Formula & Symmetry & System & Functional & Result & measured \\
\hline
Sr-Ni-Zn compound Sr3Ni4Zn4 & Immm, No. 71 & double counting: fixed, bands: pbesol, kelvin: 600 & PBEsol+DMFT at 600 K with a fixed double counting, paramagnetic & DMFT bandgap Eg in the PM phase 0.0 eV; correlation-induced mass enhancement calculated with DMFT 1.20; γ_DMFT per f.u. 16.0 mJ/(mol K²); largest long-lived local moment along one axis in paramagnetic DMFT 0.10 μ_B; largest equal-time local moment along one axis in DMFT 0.87 μ_B & - \\
pyrochlore thulium stannate & - & - & r2SCAN & bulk modulus B 194 GPa & - \\
osmium sesquisilicide & P-4c2, No. 116 & - & G0W0@r2SCAN & smallest direct energy gap from single-shot GW with r²SCAN orbitals and eigenvalues 1.15 eV; Eg,dir − Eg (G0W0 on r2SCAN) 0.08 eV & Os2Si3 (orthorhombic, Pbcn): band gap = 2.3 eV \\
zirconium ruthenium silicide Zr2Ru5Si3 & Cmc2_1, No. 36 & (1 1 0) facet & r2SCAN & specific surface energy 2.46 J/m² & - \\